DFT results

According to r2SCAN meta-GGA, TiTa$_3$ intermetallic [Immm, No. 71] has a formation energy per atom of 0.06 eV per atom.
According to B3LYP, Cu2S [P43212] has a calculated E$_{gap}$ of 1.66 eV. Experimentally, Cu2S (phase not stated) has a band gap of 1.2 eV.
According to r2SCAN meta-GGA, Zn₄KSb₃O₁₂ [R3] has a magnetization M of 0.00 μB/atom.
According to r2SCAN meta-GGA, a (0001)-oriented surface of Ta$_3$Cr$_8$Al intermetallic [P3m1, No. 156] (non-spin-polarized) has a surface energy σ of 3.08 J m-2.
At the r2SCAN meta-GGA level, CuCdAuSiSe4 [I-4] shows a cell volume per atom of 23.7 A^3/atom.
At the r2SCAN meta-GGA level, Ca3MoO6 [R-3] shows a bulk modulus B$_0$ of 117 GPa.
At the r²SCAN+rVV10 level, YPt$_3$Ge (yttrium platinum germanide) [P4mm, No. 99] shows a formation energy per atom of -0.96 eV per atom.
At the r²SCAN+U level, FeIrO$_4$ (iron iridium oxide) [P2/c, No. 13] shows a cell volume per atom of 10.4 A^3/atom.